When K2PtSb2 (space group Cmcm) is calculated with B1WC, the calculated smallest direct gap is 1.447 eV.
We ran PBEsol on O6Ra2SnZr (space group Fm-3m) ((001) plane strained biaxially by -1%) and found that its calculated smallest direct gap is 4.005 eV.